First-principles data

When a Co substitutional on Mn (CoMn) in L12 MnPt3 (Pm-3m) (substituted fraction x = 1/8) is calculated with DFT (LDA) (remark: doubtful), the mean density of states in a window of roughly ±0.4 eV centred on E_F is 0.975 states/eV per atom.